DFT results

low-density non-crystalline InGaZnO₄ (mass density 5.53 g/cm³), O atom (bonded to 4 In; 3.26 Å from the defect) at an O vacancy holding two H (charge +2; as one H on metal and a hydroxyl; the missing O was bonded to 2 In and 1 Zn; nearest metals In at 2.1 Å, In at 2.1 Å, Zn at 2.6 Å, Zn at 3.6 Å and Zn at 3.6 Å) by r2SCAN meta-GGA (remark: such values missed their lab check; a learned potential made the glass) → ¹⁷O quadrupolar coupling constant C_Q 2.69 MHz, EFG asymmetry parameter η 0.74
an O vacancy with added NH near the interface of amorphous Al2O3 on amorphous InGa3Zn2O8, 0.7 Å into the amorphous Al2O3 from interface 1 by HSE06 hybrid DFT (remark: one site in one model; a lower structure may be missing; includes a wider rearrangement of the stack; not checked against measurements) → ΔE_pass vs. gas-phase N₂ and H₂ molecules, negative if exothermic, E_F at the mid-gap of a-InGa₃Zn₂O₈ 1.47 eV, passivation energy, NH₃ in and H₂ out, exothermic < 0, Fermi level at amorphous InGa₃Zn₂O₈ mid-gap 2.58 eV
gas-phase dissociative electron attachment e⁻ + TaCl4(dmae) → TaCl3(dmae)⁻ + Cl, dmae: 2-dimethylaminoethoxo by r²SCAN-D4//ωB97X-D3(BJ) (remark: not checked against measurements) → reaction threshold energy from thermochemistry at 0 K 3.22 eV
monoclinic HfO₂ in P2₁/c, Re_Hf, minimum-energy configuration at every charge state by DD-r²SCAN (remark: not checked against measurements) → ε(-/0) − E_v 5.19 eV, pressure dependence of the (0/-1) level above E_V, d(E_T − E_V)/dP 19 meV/GPa, pressure coefficient of E_C − ε(0/-1) -11 meV/GPa
YAg₂ in I4/mmm, structure optimized with r2SCAN by r²SCAN+SOC → mean Fermi velocity v_F 7.04 ×10⁵ m/s
an O vacancy in amorphous In-Ga oxide (In:Ga = 1:1) by DD-PBE0 (remark: a learned potential made the glass; not checked against measurements) → σ(E_m,min) over sites, single vacancy hop, q = +2 0.33 eV
bare Co(0001), ordered monolayer of the amine C4H11N (R-NH2 → RNH2*, R = butyl), 3.81 molecules per nm², 1 per cell by r²SCAN+rVV10 on rev-vdW-DF2 geometries (remark: not checked against measurements) → SAM formation energy per molecule vs the unfunctionalized surface and gas-phase precursor (negative if exothermic) -1.16 eV, bare-surface work function Φ_0 5.12 eV
Al₂O₃ (amorphous), one Ar atom by rev-vdW-DF2 on r²SCAN+rVV10 geometries (remark: not checked against measurements; a learned potential made the glass; in some cells the gas only turns or shifts at the saddle, or a lower path may be missing) → median permeation activation energy E_P (5 cells, maximum along the most favorable pathway through the glass, measured from the free gas) 4.74 eV
Cl on O's site in amorphous Ga-Zn oxide (Ga:Zn = 1:1), at an O site originally bonded to Ga at 1.84 Å, Ga at 1.89 Å, Zn at 1.91 Å, Fermi level at the conduction band minimum, against ½Cl2 and ½O2 by HSE06 (relaxed in HSE06) (remark: a learned potential made the glass; not checked against measurements; one site in one model) → E_f (q = +1) 2.54 eV
reaction Al(CH3CH(CH2)CH3)3(g) + Rh(CH2CHCH2)3(g) → RhAl(s) + 3 CH3C(CH2)CH3(g) + 3 CH2CCH2(g) + 3 H2(g) by ωB97M(2) with measured sublimation enthalpies and rev-vdW-DF2's formation energy of the solid (remark: the same calculation in ωB97M-V missed its lab check) → ΔH_r at 298 K 3.63 eV
HI adsorption complex on Si₀.₅Ge₀.₅(100)-(2x1) at an hydrogen coverage of one atom per dimer atom, associative (non-dissociative) adsorption at 0.82 nm⁻² by r²SCAN+rVV10 (remark: one random arrangement of the alloy) → Bader charge on the adsorbate (net, positive for electron loss) -0.01 e, adsorption-induced change in vacuum level, ΔE_vac 0.11 eV
elementary step *SiH₄ → *SiH₃ + *H on Si-terminated C54-TiSi₂(111) in the presence of 4.4 preadsorbed CH₃CH(CH₃)O per nm², slab area 1.36 × 10⁻¹⁴ cm² per cell by r²SCAN+rVV10//rev-vdW-DF2 (remark: the same calculation in rev-vdW-DF2 missed its lab check on clean surfaces' barriers; the surface itself rearranges; the layer rearranges into a lower form than its reference; an adsorbed state may be short-lived; it may split as it lands; the layer has a lower arrangement that the search missed; counts from the reactant's rearranged layer; the top may be too high, as its layer is in a higher form than the reactant's; the search may have missed a lower arrangement of the layer) → E_a from the adsorbed reactant 0.70 eV
monoclinic HfO₂, space group P21/c, with Y on 6.25% and Ta on 6.25% of cation sites, +2% biaxial strain relative to the polar phase's (001) plane, lowest-energy orientation for this phase, one Hf₂₈Y₂Ta₂O₆₄ SQS cell by r²SCAN+rVV10 → volume per cation 34.64 Å3, σ_∥ (mean in-plane stress, tensile positive) -0.1 GPa
β-Si₃N₄(0001) surface with 6.0 NH₂ and 6.0 NH groups per nm², Si atom (in C5H15N2Si; bonded to 2 N and C, and to N of the surface) of the adsorbed product of the step N-H* + SiMe2(NMe2)2 → N-SiMe(NMe2)2* + CH4, coverage 0.67 × 10¹⁴ cm⁻² by r²SCAN ΔSCF on r²SCAN+rVV10 geometries (remark: not checked against measurements; the product may have lower forms) → Si 2p3/2 BE shift vs. Si bonded to 2 N and 2 C in Me2Si(NMe2)2(g) -0.91 eV, initial-state part of the Si 2p3/2 shift (relative to Si bonded to 2 N and 2 C in gaseous SiMe2(NMe2)2) 0.01 eV, final-state (screening) part of the Si 2p3/2 shift (relative to Si bonded to 2 N and 2 C in gaseous SiMe2(NMe2)2) -0.92 eV
ZrN in Fm-3m, Al randomly substituted for Zr, 2.9 defects per 100 lattice sites, i.e. 6% of the Zr sublattice by DFT (PBEsol) → rms displacement u_rms of atoms from their lattice sites 0.06 angstrom, largest principal strain against the perfect crystal at equal volume (in any cell, uncertain by up to 2 points) 0.2 %
Ga-doped Ge (Fd-3m, 6.8×10²⁰ cm⁻³, 1.56 at.% substitutional Ga), periodic charge-neutral doping, pristine r2SCAN lattice constants, SOC not included, using the L-valley conduction band edge by HSE06 on r²SCAN geometries (remark: not checked against measurements) → impurity potential seen by holes 0.38 eV from E_V at a crystal momentum transfer of 0.55 Å⁻¹ (rms matrix element × V_cell) 50 eV Å³
a Si dangling bond (backed by three N) with As in place of the Si near the interface of SiO2 on Si3N4, 2.0 Å into the amorphous Si3N4 from interface 1 by HSE06 hybrid DFT (remark: one site in one model; this method missed its lab check) → Fermi-contact term A_iso for Si-29, atom of highest spin density, q = -1 -944.9 MHz
Ir in Fm-3m, under [211] uniaxial tensile stress by RPBE (remark: past the first instability in r2SCAN) → true tensile stress at 7.5% strain 29.5 GPa, true tensile stress at 10% strain 34.6 GPa, true tensile stress at 12.5% strain 36.7 GPa, true tensile stress at 15% strain 36.3 GPa, true tensile stress at 17.5% strain 34.1 GPa
amorphous SiCN:H with a hydrogen content of 39 at.% (simulation cell Si₃₆N₂₂C₂₈H₅₄), reaction Si-C + HF → Si-F + H-C of one molecule with one Si-C bond, at one 1.89 Å bond picked for a low product, with the attacked Si bonded to 1 H, 1 N and 2 C, and the leaving C to 1 H and 3 Si at angles of 90°, 110° and 146° to the bond, at the transition state by r²SCAN+rVV10 (remark: the glass is a bond-switching model) → net Bader charge of the silicon atom under attack 2.82 e, AIM charge on the departing carbon atom -1.90 e, Bader charge of the molecule-derived F -0.81 e, transferred-H Bader charge 0.40 e
non-crystalline In-Zn oxide of metal composition In:Zn = 2:1, O atom (bonded to 4 In; 3.64 Å from the defect) at an O vacancy holding one H (charge +1; as H on metal; the missing O was bonded to 3 In; nearest metals In at 2.0 Å, In at 2.1 Å, In at 2.8 Å, In at 3.3 Å and In at 3.7 Å) by HSE06 on r²SCAN geometries (remark: such values missed their lab check; a learned potential made the glass) → ¹⁷O quadrupolar coupling constant C_Q -3.12 MHz
reaction TaCp(CO)4(g) + 3/2 [AlI3]2(g) + 5 H2(g) → Al3Ta(s) + CpH(g) + 4 CO(g) + 9 HI(g) by r²SCAN+rVV10//rev-vdW-DF2 (remark: this method missed its lab check, putting depositions too far uphill) → reaction energy (electronic) 12.97 eV, reaction free energy at 200 °C with each gas at 1 bar 7.91 eV, reaction free energy at 300 °C with each gas at 1 bar 6.95 eV, reaction free energy at 400 °C with each gas at 1 bar 6.02 eV
an interstitial O2 molecule in amorphous In-Ga-Zn oxide (In:Ga:Zn = 2:1:1), charge -2, as a peroxide ion, with O bonded to In at 2.27 Å, In at 2.32 Å, and O bonded to In at 2.14 Å by r2SCAN meta-GGA (remark: a learned potential made the glass) → bond length d(O-O) 1.497 angstrom, highest harmonic LVM wavenumber of the defect in a rigid host 828 cm⁻¹, average Bader effective charge of the O in question -0.71 e
hydrogen ad-atom on a single freestanding sheet of 2H-phase MoSe₂ by dielectric-dependent range-separated hybrid r²SCAN → thermodynamically stable charge state with the Fermi level at mid-gap 0.00 e, highest accessible stable charge state q 1 e, smallest stable q (signed) -1 e
Mo in Im-3m, free-standing 2.23 nm thick (110) film, 10 atomic layers, 300 K, current along [001] by PBEsol on rescaled r²SCAN geometries (remark: not checked against measurements) → G_ball/W (ΔE_F = -0.2 eV) 38.1 G₀/nm, G_ball/W (ΔE_F = -0.1 eV) 38.5 G₀/nm, G_ball/W (ΔE_F = +0.1 eV) 39.6 G₀/nm, G_ball/W (ΔE_F = +0.2 eV) 42.5 G₀/nm
dried amorphous SiO₂ surface exposing strained Si sites (free OH density 1.4 nm⁻²), reaction MoO2Cl2 → MoO2Cl2* (in which the surface's O-Si bond parts) at a full inhibitor layer of (dimethylamino)trimethylsilane (bound by SiMe3(NMe2) → SiC3H9* + C2H6N*; 0.7 per nm²), 1.45 nm² of surface per supercell by HSE06-D3(BJ)//r²SCAN+rVV10 (remark: not checked against measurements; one patch of a glass that a learned potential made; the slab has a lower form) → reaction energy to the adsorbed products, relative to the separated reactants -1.73 eV
surface-bound CH₃F on silicon-terminated tetragonal MoSi₂(112) by detailed balance with unit sticking on optB88-vdW//rev-vdW-DF2 (remark: the same calculation in rev-vdW-DF2 missed its lab check on binding energies) → log10(k_des/s⁻¹) at 200 °C 11.7, log10(k_des/s⁻¹) at 300 °C 12.0, log10(k_des/s⁻¹) at 400 °C 12.2
Ca₇Ni₄Sn₁₃ in P4/m, structure optimized with r2SCAN by LAK + Boltzmann transport with a constant relaxation time (remark: the same calculation in r2SCAN missed its lab check on Hall coefficients for a constant mean free path; so anisotropic that a polycrystal's value can lie far from the mean) → initial slope dρ_H/dB of the ordinary Hall resistivity for B ∥ a at 295 K (negative if electron-like) 5.14 ×10⁻¹⁰ m³/C, low-field ordinary R_H (295 K, H ∥ c) 20.9 ×10⁻¹⁰ m³/C, directionally averaged low-field Hall coefficient R_0 at T = 295 K 10.4 ×10⁻¹⁰ m³/C
first transition state in the aqueous cleavage of the Si-O bond of Si(OSiH3)F2-OSiH3 (a cluster model of SiO2) by water (helped by acetic acid), 3 further explicit waters, etchant at 1 mol/L, associative path; at this point: Si-O forms by ωB97M-V/SMD//B3LYP-D4 → Si-O Wiberg bond order (bond to the leaving group) 0.76, central Si atomic charge (IAO) 2.01 e, charge of the departing O atom in the intrinsic atomic orbital basis -1.01 e, Wiberg bond order of the Si–O bond being formed 0.21
gas-phase reaction Ga(NEtMe) → Ga + NEtMe by a collision-limit estimate on CCSD(T)//PBE0-D3(BJ) (remark: not checked against measurements) → upper-limit estimate of log10(k_∞ / s⁻¹) at T = 200 °C -17.2, upper-limit estimate of log10(k_∞ / s⁻¹) at T = 300 °C -11.3, upper-limit estimate of log10(k_∞ / s⁻¹) at T = 400 °C -7.1
zinc blende AlP in F-43m, In_Al, 1e20 neutral defects per cm³ at 300 K, in the relaxation time approximation by PBEsol (partly with r²SCAN force constants) + T-matrix and Boltzmann transport (remark: the same calculation in r2SCAN missed its lab check) → phonon frequency at 50% cumulative lattice thermal conductivity 3.4 THz, phonon mean free path ℓ at which the normalised accumulated κ is 50% 86 nm
gaseous Mo(NtBu)2(OEt)2 by PBE0-D3(BJ) → dipole moment 2.14 D, HOMO eigenvalue -6.45 eV, theoretical H-L gap 5.71 eV, ZPE 1034.6 kJ mol⁻¹, S⦵(298 K) 666 J/(mol K), ω of the strongest IR band (harmonic) 1139 cm⁻¹
isolated Sc⁰–Cs⁰ atom pair, CM-frame energies, classical scattering off the repulsive wall of the lowest electronic state found by scalar-relativistic PBE0 (remark: not checked against measurements) → σ_m at 100 eV 5.08 Å², σ_m at 300 eV 3.00 Å², σ_m at 1000 eV 1.49 Å², σ_m at 3000 eV 0.752 Å²